Simulation summary

- Al₂Mo₃Ta₃C₄ in P3m1: SCAN density of states within about 0.4 eV of the Fermi level 0.412 states/eV per atom
- Ta₂SnCaO₇ in Imma: SCAN computed band gap 1.17 eV
- Pb₄Te₃Se, atomically thin sheet: rev-vdW-DF2 formation energy -0.33 eV per atom
- Mo₂WTa₂ (010) surface in Fmmm, 6.8 Å film: GGA-PBEsol computed band gap 0.00 eV